Sb4Se3Te3 (Immm), (010) surface, 9.1 Å film
functional: HSE06
remark: doubtful: it includes the strain energy of another functional's geometry
surface formation energy: 0.12 J m⁻²

monoclinic IrPtGe2 (001) surface (P21/m), 6.2 Å slab
functional: BEEF-vdW
DOS within ~0.2 eV of EF: 0.421 states/eV per atom

orthorhombic Mg3VO4 (Cmmm), point defect Ta_V, substituted fraction x = 1/4
functional: PBEsol+U
cell spin magnetic moment: 0.042 Bohr magnetons
max. atomic spin moment ms: 2.615 Bohr magnetons

orthorhombic NiZnGeO4 (Cmcm)
functional: DD-RSH-CAM
remark: not the ground state
calculated widest gap in the density of states around EF: 4.703 eV
calculated E_gap (HOMO-LUMO): 4.703 eV
max. atomic spin moment ms: 1.857 Bohr magnetons

Mg3PtAu2 (P4/mmm)
functional: PBEsol
DOS within ~0.2 eV of EF: 0.318 states/eV per atom

hexagonal La3Pd2CuIn3 (10-10) surface (P-62m), 19.7 Å slab
functional: r²SCAN+SOC
DOS within ~0.2 eV of EF: 0.680 states/eV per atom

L11 PtCu (R-3m), point defect Li_Pt, substituted fraction x = 1/16
functional: MACE-MPA-0 (machine-learned potential)
substitution energy E_sub: -0.25 eV

Ge8SSe7 (Pm), Ga substituting for Ge (site 4 of 6), 6.25% Ga
functional: r²SCAN+rVV10
a-axis lattice constant: 4.591 angstrom
b: 7.490 angstrom
c-axis lattice parameter: 10.78 angstrom
average of the 3 shortest interatomic distances from the doping site: 2.568 angstrom
ΔV_atom/V_atom: -1.248 %